Calculated properties

r²SCAN + spin-orbit coupling gives V$_5$P$_3$N in P6$_3$/mcm a magnetic anisotropy constant K of -0.12 MJ/m³ and a magnetocrystalline anisotropy (MCA) of -0.025 meV per magnetic atom.
r²SCAN + spin-orbit coupling gives the scandium cobalt antimonide ScCoSb in P$\bar{6}$2m a magnetic anisotropy constant K of -0.35 MJ/m³ and a magnetocrystalline anisotropy (MCA) of -0.12 meV per magnetic atom.